First-principles data

r2SCAN+rVV10 predicts that Ca/Ta co-doped tetragonal HfO2 (P42/nmc) with 6.25% Ca and 12.5% Ta on the cation sites (σ = 0, single SQS configuration, Hf26Ta4Ca2O64) (remark: not checked against measurements; the tetragonal cell is distorted, and is tetragonal only on average) has a mean optical permittivity of 4.71.
ωB97X-D3(BJ) gives the reactant complex of the gas-phase protolysis CuI + (CH3)2NNH2 → Cu(CH3N(CH3)NH) + HI (multiplicity = 1) a H-I distance (bond that the reaction forms) of 4.83 Å and a H-I Mayer bond order (bond that the reaction forms) of 0.00.